Simulation summary

Crystal & Symmetry & Case & Method & Remark & E$_{f}$ [eV] \\
\hline
Ag$_{3}$F$_{2}$Se & Immm, #71 & neutral point defect $\mathrm{He_{i}}$, 30-site supercell, all Δμ = 0 relative to the elemental phases & HSE & doubtful: it includes the strain energy of another functional's geometry & 1.43 \\
Hg3S2Se & Cm & neutral Hg vacancy (next to 2 S and 2 Se), 36-atom cell, from the pure elements & GGA-PBEsol & - & 2.21 \\
GeInPt$_{5}$ & P4/mmm, #123 & neutral point defect $\mathrm{V_{Pt}}$ (12-fold site), 28-site supercell, all Δμ = 0 relative to the elemental phases & PET-OMAD-S (machine-learned potential) & - & 0.74 \\
ZnTiNb2O8 & P2 & neutral O vacancy (site 3 of 4), 24-atom cell, from the pure elements & r²SCAN & - & 5.87 \\
Ag$_{2}$Ca$_{3}$Pd$_{7}$ & C2/m, #12 & neutral point defect $\mathrm{V_{Pd}}$ (6-fold site), 36-site supercell, all Δμ = 0 relative to the elemental phases & HSE & doubtful: it includes the strain energy of another functional's geometry & 1.62 \\
Ga$_{2}$InTi$_{5}$ & I4/mcm, #140 & neutral point defect $\mathrm{In_{Ti}}$ (11-fold site), 32-site supercell, all Δμ = 0 relative to the elemental phases & GGA-PBEsol & - & 0.48 \\
Ge$_{3}$Ir$_{4}$La$_{2}$Zn & P$\bar{4}$m2, #115 & neutral point defect $\mathrm{Ge_{Ir}}$ (site 1 of 3), 30-site supercell, all Δμ = 0 relative to the elemental phases & r²SCAN+rVV10 & - & 1.74 \\
BiCaNa$_{3}$Sb$_{2}$Sr$_{2}$ & Amm2, #38 & neutral point defect $\mathrm{V_{Bi}}$, 36-site supercell, all Δμ = 0 relative to the elemental phases & r²SCAN+rVV10 & doubtful: it includes the strain energy of another functional's geometry & 3.38 \\